Simulation summary

r2SCAN run on Sr2Mg4Au3Zn (P-4m2) finished: resistivity–mean free path product along the worst axis = 25.2 ×10⁻¹⁶ Ω m²
r²SCAN+rVV10 run on tunisite (NaCa2Al4(CO3)4(OH)8Cl) finished: electric field gradient Vzz at C = 2.88 ×10²¹ V/m², asymmetry parameter of the electric field gradient at C = 0.38, electric field gradient Vzz at Cl = 1.35 ×10²¹ V/m², asymmetry parameter of the electric field gradient at Cl = 0.00, Cl quadrupolar coupling constant CQ (absolute value) = 2.68 MHz, maximum chlorine nuclear quadrupole resonance (NQR) frequency = 1.34 MHz
r2SCAN run on Pd6 Sb1 Zn1 (P4/mmm) finished: nearest-neighbour Pd–Pd distance = 2.74 Å, minimum Pd–Zn interatomic distance = 2.74 Å, minimum Pd–Sb interatomic distance = 2.81 Å
r²SCAN+rVV10 run on ZnAt2 (P42/nmc) finished: ab-plane hole mass = 0.78 m_0, effective mass of holes in the c direction = 2.6 m_0
r2SCAN run on Ag2 Sc1 (I4/mmm) (remark: metallic, and in good metals electrons carry most of the heat) finished: κe (Wiedemann–Franz, 300 K) = 79 W/(m·K), bulk modulus divided by modulus of rigidity = 2.46, longitudinal wave velocity = 4.43 km/s, transverse speed of sound = 2.27 km/s, average elastic wave velocity vm = 2.55 km/s, TD = 286 K, κL,min = 0.71 W/(m·K)
r²SCAN+rVV10 run on Bi4 Sc5 Te1 (I4/m) finished: E_form = -0.96 eV atom⁻¹
r²SCAN+rVV10 run on Eu2GaI (P21/m) finished: nearest-neighbour Ga–Ga distance = 2.67 Å, minimum Eu–Ga interatomic distance = 3.10 Å, minimum Eu–I interatomic distance = 3.34 Å
r2SCAN run on Au2 Mg1 Pd5 (I4/mmm) (remark: metallic, and in good metals electrons carry most of the heat) finished: bulk modulus divided by modulus of rigidity = 3.09, longitudinal wave velocity = 4.27 km/s, transverse speed of sound = 2.03 km/s, average elastic wave velocity vm = 2.28 km/s, TD = 272 K, κL,min = 0.74 W/(m·K)
r2SCAN run on La2Pt3InSi4 (P-4m2) finished: interband ε2 at 0.5 eV = 43, interband ε2 at 0.75 eV = 26, interband ε2 at 1 eV = 20, interband ε2 at 1.25 eV = 16, interband ε2 at 1.5 eV = 14, interband ε2 at 2 eV = 15
r²SCAN+rVV10 run on Ra3SrTe4 (Cmmm) finished: avg. Bader vol. (Ra) = 34.2 Å³, avg. Bader vol. (Sr) = 22.3 Å³, avg. Bader vol. (Te) = 57.7 Å³
r2SCAN run on C1 Mg2 Y3 (Cmmm) finished: resistivity–mean free path product along the worst axis = 59.6 ×10⁻¹⁶ Ω m², transport spin polarization Pt = -32 %
r²SCAN+rVV10 run on Cl8 Pb1 Tl2 (C2/m) finished: cell volume per atom = 28.4 Å³ per atom
r²SCAN+rVV10 run on Nb1 S4 Ti1 (P2/m) finished: minimum Ti–S interatomic distance = 2.43 Å, minimum Nb–S interatomic distance = 2.46 Å
r²SCAN+rVV10 run on K4AsBr (I41/amd) finished: ΔE_hull = 34 meV atom⁻¹, cohesive energy per atom = 2.31 eV atom⁻¹, density = 2.16 g cm⁻³
r2SCAN run on Ca1 La1 Pd2 Zn2 (P-3m1) finished: avg. Bader vol. (Ca) = 14.2 Å³, avg. Bader vol. (La) = 22.6 Å³, avg. Bader vol. (Pd) = 27.4 Å³, avg. Bader vol. (Zn) = 19.7 Å³
r2SCAN run on Cs4 O12 Pb1 U3 (Im-3m) finished: ΔE_hull = 15 meV atom⁻¹, cohesive energy per atom = 5.58 eV atom⁻¹, density = 7.71 g cm⁻³, energy of formation including the spin-orbit interaction = -2.790 eV atom⁻¹